{"formula": "clean (001) face of HfO2 in the monoclinic phase", "case": "Cl atom (bonded to Hf, and to 2 Hf of the surface) of intact adsorbed HfCl4, θ = 0.95 nm⁻²", "xc": "r2SCAN ΔSCF on r2SCAN+rVV10 geometries", "remark": "its lab check passed, but had no case like this; the surface is metastable, as it has a lower form; partly dissociated, with a bond stretched by over 18%; a bond of the surface opens", "binding energy Eb of the chlorine 2p3/2 level with respect to the vacuum level of the surface without adsorbates (calibrated to one measured line) [eV]": 205.02}
{"formula": "bare CoSi2(111), ending in a Si-Co-Si trilayer", "case": "Cl atom (bonded to W; Cl-W 2.30 Å) of intact adsorbed WCl5, coverage 0.91 per nm²", "xc": "PBEsol ΔSCF on r2SCAN+rVV10 geometries", "remark": "its lab check passed, but had no case like this; may be in another magnetic state; at best metastable, as a reacted form is lower", "Cl 2p3/2 core-level binding energy relative to EF (calibrated against one experimental peak) [eV]": 198.08}
{"formula": "uncovered (111) face of rhodium", "case": "Cl atom (in Cl3Si; bonded to Si, and to Rh of the surface; one of 2 alike) of the adsorbed product of the step SiCl4 → SiCl3* + Cl*, θ = 1.01 nm⁻²", "xc": "RPBE ΔSCF on r2SCAN+rVV10 geometries", "remark": "its lab check passed, but had no case like this; the product may have lower forms", "Cl 2p3/2 core-level binding energy relative to EF (calibrated against one experimental peak) [eV]": 199.06}
{"formula": "α-cristobalite SiO2(101) surface with 4.9 single silanol groups per nm²", "case": "Cl atom (in C2H6ClO3Si; bonded to Si) of the adsorbed product of the step O-SiMe2Cl* + O3 → O-SiMeCl(OOOMe)* (earlier: SiMe2Cl2 binds at O-H and loses Cl as HCl), θ = 0.61 nm⁻²", "xc": "r2SCAN ΔSCF on r2SCAN+rVV10 geometries", "remark": "its lab check passed, but had no case like this; the product may have lower forms", "binding energy Eb of the chlorine 2p3/2 level with respect to the vacuum level of the surface without adsorbates (calibrated to one measured line) [eV]": 205.58}
{"formula": "bare Ge(100), with buckled dimers (p(2×2))", "case": "Cl atom (in Cl3Ti; bonded to Ti; Cl-Ti 2.19 Å) of the adsorbed product of the step TiCl4 → TiCl3* + Cl*, coverage 0.78 per nm²", "xc": "HSE06 ΔSCF on r2SCAN+rVV10 geometries", "remark": "its lab check passed, but had no case like this; the product may have lower forms; less sure, as electrons probably drifted into a level that the hole pulls down", "binding energy Eb of the chlorine 2p3/2 level with respect to the vacuum level of the surface without adsorbates (calibrated to one measured line) [eV]": 203.93}
{"formula": "pristine (010) facet of Pnma NiSi (smallest lattice constant b)", "case": "Cl atom (bonded to Si) of intact adsorbed SiMe2Cl2, θ = 0.89 nm⁻²", "xc": "RPBE ΔSCF on r2SCAN+rVV10 geometries", "remark": "its lab check passed, but had no case like this; the thin slab distorts; the surface is metastable, as it has a lower form; at best metastable, as a reacted form is lower", "Cl 2p3/2 core-level binding energy relative to EF (calibrated against one experimental peak) [eV]": 200.38}
{"formula": "Al2O3/As-terminated GaAs(001)", "case": "added Cl atom (bonded to 1 Al at 2.32 Å; 0.2 Å into the GaAs from the interface) at an As dangling bond (backed by two Ga) with added Cl (charge 0; 0.5 Å into the GaAs from the interface) in a stack", "xc": "r2SCAN ΔSCF on HSE06 geometries", "remark": "atoms' shifts narrowly missed their lab check; one small model of the interface; the passivant doesn't stay bonded at the defect; the defect has rebonded away from its first site", "Cl 2p3/2 line position on the binding-energy scale (GaAs VBM at zero, calibrated to one measured line) [eV]": 198.08}
{"formula": "β-Si3N4(0001) with 6.0 NH2 and 6.0 NH per nm²", "case": "Cl atom (in BClH3N2; bonded to B; accepting an H bond from N) of the adsorbed product of the step N-BCl2* + N2H4 → N-BCl(NHNH2)* + HCl (earlier: BCl3 binds at N-H and loses Cl as HCl), coverage 0.67 per nm²", "xc": "r2SCAN ΔSCF on r2SCAN+rVV10 geometries", "remark": "its lab check passed, but had no case like this; the product may have lower forms", "binding energy Eb of the chlorine 2p3/2 level with respect to the vacuum level of the surface without adsorbates (calibrated to one measured line) [eV]": 203.87}
{"formula": "bare W(110)", "case": "Cl atom (bonded to 3 W of the surface; one of 3 alike) of reacted PCl3 (split into P (on W) and 3 × Cl (on W)), coverage 0.88 per nm²", "xc": "PBEsol ΔSCF on r2SCAN+rVV10 geometries", "remark": "its lab check passed, but had no case like this; other products may be lower", "Cl 2p3/2 core-level binding energy relative to EF (calibrated against one experimental peak) [eV]": 199.63}
{"formula": "GaN(10-10) with one NH2 on each surface Ga atom and one H on each surface N atom", "case": "Cl atom (bonded to Hf; one of 2 alike) of intact adsorbed HfCl4, θ = 1.01 nm⁻²", "xc": "HSE06 ΔSCF on r2SCAN+rVV10 geometries", "remark": "its lab check passed, but had no case like this", "binding energy Eb of the chlorine 2p3/2 level with respect to the vacuum level of the surface without adsorbates (calibrated to one measured line) [eV]": 202.52}
{"formula": "bare Si(111), with adatoms and rest atoms (2×2)", "case": "Cl atom (bonded to Hf, and to Si of the surface) of intact adsorbed HfCl4, coverage 0.65 per nm²", "xc": "r2SCAN ΔSCF on r2SCAN+rVV10 geometries", "remark": "its lab check passed, but had no case like this; the real surface's full reconstruction is left out; partly dissociated, with a bond stretched by over 18%; at best metastable, as a reacted form is lower", "binding energy Eb of the chlorine 2p3/2 level with respect to the vacuum level of the surface without adsorbates (calibrated to one measured line) [eV]": 204.15}
{"formula": "F/AlN(0001) at θ = 0.75 F per surface Al", "case": "Cl atom (bonded to Zr, and to Al of the surface; one of 2 alike) of intact adsorbed ZrCl4, θ = 1.00 nm⁻²", "xc": "HSE06 ΔSCF on r2SCAN+rVV10 geometries", "remark": "its lab check passed, but had no case like this; the slab has an unscreened polarization field; the slab's own field lowers the top's lines by roughly 0.55 eV against the substrate's; a bond of the surface opens", "binding energy Eb of the chlorine 2p3/2 level with respect to the vacuum level of the surface without adsorbates (calibrated to one measured line) [eV]": 205.62}
{"formula": "Ir(111) surface with a 1/4 ML (2×2) oxygen overlayer in fcc hollow sites", "case": "Cl atom (bonded to 3 Ir of the surface) of reacted SOCl2 (split into ClOS (on Ir and O) and Cl (on Ir)), θ = 0.98 nm⁻²", "xc": "PBEsol ΔSCF on r2SCAN+rVV10 geometries", "remark": "other products may be lower", "Cl 2p3/2 core-level binding energy relative to EF (calibrated against one experimental peak) [eV]": 198.56}
{"formula": "bare GaAs (110) substrate", "case": "Cl atom (bonded to Zr; one of 2 alike) of intact adsorbed ZrCl4, θ = 0.74 nm⁻²", "xc": "PBEsol ΔSCF on r2SCAN+rVV10 geometries", "remark": "its lab check passed, but had no case like this", "binding energy Eb of the chlorine 2p3/2 level with respect to the vacuum level of the surface without adsorbates (calibrated to one measured line) [eV]": 203.70}
{"formula": "In2O3(111) (bixbyite, clean surface)", "case": "Cl atom (bonded to 2 In of the surface) of reacted SiH2Cl2 (split into ClH2Si (on O) and Cl (on In)), θ = 0.56 nm⁻²", "xc": "r2SCAN ΔSCF on r2SCAN+rVV10 geometries", "remark": "its lab check passed, but had no case like this; other products may be lower", "binding energy Eb of the chlorine 2p3/2 level with respect to the vacuum level of the surface without adsorbates (calibrated to one measured line) [eV]": 203.38}
{"formula": "amorphous InGaZnO4 surface at a coverage of 6.9 OH per nm²", "case": "Cl atom (in AlCl; bonded to Al; accepting an H bond from O) of the adsorbed product of the step O-H* + O-AlMeCl* → (O)2AlCl* + CH4 (earlier: AlMe2Cl monomer binds at O-H and loses Me as CH4), θ = 0.86 nm⁻²", "xc": "PBEsol ΔSCF on r2SCAN+rVV10 geometries", "remark": "its lab check passed, but had no case like this; one small patch, and a learned potential made the glass; the surface is metastable, as it has a lower form; the product may have lower forms", "binding energy Eb of the chlorine 2p3/2 level with respect to the vacuum level of the surface without adsorbates (calibrated to one measured line) [eV]": 203.44}
{"formula": "bare Pt(111)", "case": "Cl atom (bonded to 3 Pt of the surface) of the adsorbed product of the step BCl3 → BCl2* + Cl*, coverage 0.94 per nm²", "xc": "r2SCAN ΔSCF on r2SCAN+rVV10 geometries", "remark": "its lab check passed, but had no case like this; the program warned about the relaxation's electronic state; the product may have lower forms", "Cl 2p3/2 core-level binding energy relative to EF (calibrated against one experimental peak) [eV]": 198.44}
{"formula": "bare wurtzite ZnO(10-10)", "case": "Cl atom (in Cl3Si; bonded to Si; Cl-Si 2.02 Å; one of 2 alike) of the adsorbed product of the step Si2Cl6 → SiCl3* + SiCl3* (SiCl3 = trichlorosilyl), coverage 0.75 per nm²", "xc": "r2SCAN ΔSCF on r2SCAN+rVV10 geometries", "remark": "its lab check passed, but had no case like this; the product may have lower forms", "binding energy Eb of the chlorine 2p3/2 level with respect to the vacuum level of the surface without adsorbates (calibrated to one measured line) [eV]": 205.47}
{"formula": "bare TiN(100)", "case": "Cl atom (bonded to W) of intact adsorbed WOCl4, coverage 0.86 per nm²", "xc": "r2SCAN ΔSCF on r2SCAN+rVV10 geometries", "remark": "its lab check passed, but had no case like this; a charge-transfer final state, so the main line may lie higher", "Cl 2p3/2 core-level binding energy relative to EF (calibrated against one experimental peak) [eV]": 197.88}
{"formula": "bare amorphous Al2O3", "case": "Cl atom (bonded to Ti; Cl-Ti 2.23 Å) of intact adsorbed TiCl4, coverage 0.90 per nm²", "xc": "HSE06 ΔSCF on r2SCAN+rVV10 geometries", "remark": "its lab check passed, but had no case like this; one small patch, and a learned potential made the glass; at best metastable, as a reacted form is lower", "binding energy Eb of the chlorine 2p3/2 level with respect to the vacuum level of the surface without adsorbates (calibrated to one measured line) [eV]": 204.22}
{"formula": "uncovered (111) face of aluminum", "case": "Cl atom (bonded to Al of the surface; one of 2 alike) of intact adsorbed Si2Cl6, θ = 0.91 nm⁻²", "xc": "PBEsol ΔSCF on r2SCAN+rVV10 geometries", "remark": "its lab check passed, but had no case like this; partly dissociated, with a bond stretched by over 18%; at best metastable, as a reacted form is lower", "Cl 2p3/2 core-level binding energy relative to EF (calibrated against one experimental peak) [eV]": 198.78}
{"formula": "uncovered (111) face of gold", "case": "Cl atom (bonded to 3 Au of the surface) of the adsorbed product of the step MoO2Cl2 → MoO2Cl* + Cl*, θ = 0.86 nm⁻²", "xc": "RPBE ΔSCF on r2SCAN+rVV10 geometries", "remark": "its lab check passed, but had no case like this; the real surface's full reconstruction is left out; the product may have lower forms", "Cl 2p3/2 core-level binding energy relative to EF (calibrated against one experimental peak) [eV]": 197.56}
{"formula": "uncovered, distorted (100) face of TaN in its cubic phase", "case": "Cl atom (bonded to Si, and to Ta of the surface; one of 3 alike) of intact adsorbed SiHCl3, θ = 0.65 nm⁻²", "xc": "PBEsol ΔSCF on r2SCAN+rVV10 geometries", "remark": "its lab check passed, but had no case like this; the thin slab distorts; the surface is metastable, as it has a lower form; partly dissociated, with a bond stretched by over 18%; the slab is probably too thin, so it may be 0.4 eV off; at best metastable, as a reacted form is lower", "Cl 2p3/2 core-level binding energy relative to EF (calibrated against one experimental peak) [eV]": 199.32}
{"formula": "hydroxylated m-ZrO2(001) at a bridging OH coverage of 7.5 nm⁻²", "case": "Cl atom (in CH3AlCl; bonded to Al, and to Zr of the surface; accepting an H bond from O) of the adsorbed product of the step O-H* + AlMe2Cl → O-AlMeCl* + CH4, θ = 0.93 nm⁻²", "xc": "PBEsol ΔSCF on r2SCAN+rVV10 geometries", "remark": "its lab check passed, but had no case like this; the product may have lower forms", "binding energy Eb of the chlorine 2p3/2 level with respect to the vacuum level of the surface without adsorbates (calibrated to one measured line) [eV]": 203.44}